Computed values

Ge2AsTe3 (space group Immm); r2SCAN+rVV10; bulk modulus K: 60 GPa
rhombohedral Ba3Pd2Pt7 (space group R-3m); r2SCAN; bulk modulus K: 128 GPa
monoclinic Mn5Ir (space group C2/m); r2SCAN; bulk modulus K: 105 GPa
trigonal SrCaCu2Ga2 (space group P-3m1); r2SCAN; bulk modulus K: 50 GPa
Hg2OI (space group C2/c); r2SCAN+rVV10; bulk modulus K: 43 GPa
Ba3MnNb2O9 (space group P-3m1); r2SCAN+U; bulk modulus K: 143 GPa
MgHfZr (space group P4/nmm); r2SCAN; bulk modulus K: 72 GPa
ThMg2 (space group Fd-3m); r2SCAN; bulk modulus K: 51 GPa
orthorhombic NbW3Mo4 (space group Pmmm); r2SCAN; bulk modulus K: 277 GPa
Y3Ni4 (space group Immm); r2SCAN; bulk modulus K: 91 GPa
orthorhombic Sc2TaRu3 (space group Cmmm); r2SCAN; bulk modulus K: 190 GPa
hexagonal ZrFe5 (space group P6/mmm); r2SCAN; bulk modulus K: 152 GPa
monoclinic Y4SnBiSe2 (space group P2/m); r2SCAN+rVV10; bulk modulus K: 68 GPa
tetragonal Ca2Ni3RuGe4 (space group P-4m2); r2SCAN; bulk modulus K: 115 GPa
orthorhombic CaNiAu (space group Imma); r2SCAN; bulk modulus K: 99 GPa
monoclinic MgAg4Au (space group C2/m); r2SCAN; bulk modulus K: 101 GPa
orthorhombic AgAlP2S6 (space group Fdd2); r2SCAN; bulk modulus K: 28 GPa
tetragonal CuGa4Al (space group I4/mcm); r2SCAN; bulk modulus K: 81 GPa
Cu13Ge3WS16 (space group P-43n); r2SCAN; bulk modulus K: 80 GPa
tetragonal BaCa4Co2N4 (space group P4/ncc); r2SCAN; bulk modulus K: 71 GPa
tetragonal CoRh5Zn4 (space group P4/mmm); r2SCAN; bulk modulus K: 201 GPa
monoclinic Ba2SrWO6 (space group P2_1/c); r2SCAN; bulk modulus K: 113 GPa
orthorhombic MgUB2O7 (space group Pbcm); r2SCAN; bulk modulus K: 96 GPa
cubic HfFeRhGa (space group F-43m); r2SCAN; bulk modulus K: 174 GPa
monoclinic NiPt (space group Cm); r2SCAN; bulk modulus K: 218 GPa
rhombohedral Mg2ZnIrO6 (space group R3); r2SCAN; bulk modulus K: 147 GPa
Co5Al4Si (space group P4/mmm); r2SCAN; bulk modulus K: 201 GPa
hexagonal Hf3Cu4Ge2 (space group P-62m); r2SCAN; bulk modulus K: 155 GPa
Ho3CuSiS7 (space group P63); r2SCAN; bulk modulus K: 75 GPa
monoclinic Mg2PdSi2 (space group C2/m); r2SCAN; bulk modulus K: 94 GPa
tetragonal ScRhInAl4 (space group P4/mmm); r2SCAN; bulk modulus K: 105 GPa
tetragonal Sr2Ga7Ge (space group P-4m2); r2SCAN; bulk modulus K: 58 GPa